Computed values

Within PBE, cubic SrTiO$_{3}$ (+1% uniaxial deformation along [001]) (remark: doubtful) is found to have a lowest optical phonon at the zone centre (negative if imaginary) of -170.0 cm⁻¹.

Within PBEsol, ThSb2 [P4/nmm] (+1.5% biaxial strain in the (110) plane) is found to have a lowest optical phonon at the zone centre (negative if imaginary) of 46.71 cm⁻¹.

Within SevenNet-0 (machine-learned potential), Pt$_{3}$Al$_{7}$ [#229] is found to have a lowest optical phonon at the zone centre (negative if imaginary) of 42.44 cm⁻¹.

NaLuO$_{2}$ [#166] was studied in PET-MAD-S 1.6 (machine-learned potential), where its lowest optical phonon at the zone centre (negative if imaginary) equals 139.5 cm⁻¹.

Within PBE, AlB2-type ScB$_{2}$ is found to have a lowest optical phonon at the zone centre (negative if imaginary) of 413.0 cm⁻¹.

Pb2HfZrO6 [R3m] was studied in SevenNet-l3i5+D3(BJ) (machine-learned potential), where its lowest optical phonon at the zone centre (negative if imaginary) equals -94.34 cm⁻¹.

Within MACE-MPA-0 (machine-learned potential), CrNbN$_{2}$ [#156] is found to have a lowest optical phonon at the zone centre (negative if imaginary) of 123.7 cm⁻¹.

Within rev-vdW-DF2, fluorite CdF$_{2}$ is found to have a lowest optical phonon at the zone centre (negative if imaginary) of 192.8 cm⁻¹.

Within PBEsol, BaCaZr$_{2}$O$_{6}$ [#38] is found to have a lowest optical phonon at the zone centre (negative if imaginary) of -97.14 cm⁻¹.

Within GFN1-xTB (tight binding), Co$_{2}$NiSi$_{6}$ [#164] is found to have a lowest optical phonon at the zone centre (negative if imaginary) of 33.71 cm⁻¹.

Within SevenNet-0 (machine-learned potential), ZnHgSeTe [Pmm2] (-0.5% biaxial strain in the (100) plane) is found to have a lowest optical phonon at the zone centre (negative if imaginary) of 34.29 cm⁻¹.

Within PBEsol, stishovite-type BeF$_{2}$ (remark: doubtful) is found to have a lowest optical phonon at the zone centre (negative if imaginary) of -66.31 cm⁻¹.